First-principles data

With LDA (VWN), we obtain for Sb2O3 (space group P21/m) (at 4 GPa) (remark: doubtful) a m_h* (harmonic average over directions) of 1.063 m_e.
With PBEsol+SOC, we obtain for ScPt2Co (space group P4/mmm) a DOS near E_F (about ±0.2 eV) of 0.906 states/eV per atom, a maximum atom-resolved spin moment of 1.454 Bohr magnetons and a largest orbital moment magnitude on any atom of 0.107 Bohr magnetons.
With HSE06 hybrid DFT, we obtain for Fe3RhPt2 (space group P3m1) a net spin moment of 1.90 μ_B/atom.
Calculations on tetragonal AlB4N5 (space group I-4, No. 82) with GFN1-xTB (tight binding) yield a transverse wave speed c_T in a polycrystalline solid of 8.021 km s⁻¹ and a Debye temperature (elastic) of 1387 K.
Calculations on rhombohedral Fe2Co2Ga (space group R-3m, No. 166) with r2SCAN meta-GGA yield a DOS near E_F (about ±0.2 eV) of 0.499 states/eV per atom, a spin polarization around the Fermi energy of -41.45 %, a G_VRH of 94.65 GPa, an E_VRH of 240.2 GPa, a C11 of 333.6 GPa and a C12 of 103.0 GPa.
Calculations on BaPdO3 (space group P63/mmc) with r2SCAN meta-GGA yield an atomic volume of 14.8 Å^3/atom.
Calculations on trigonal ordered Cd0.375Zn0.625S0.75Te0.25 (space group P3m1, No. 156) (+0.8% biaxial strain in the (0001) plane) with Stillinger-Weber (force field) yield a strain energy of 1.645 meV per atom and an average in-plane stress (tensile positive) of 1.356 GPa.
With r2SCAN meta-GGA, we obtain for rhombohedral SbGaSe2Te (space group R3m, No. 160) (at 2 GPa) a calculated E_gap of 0.00 eV.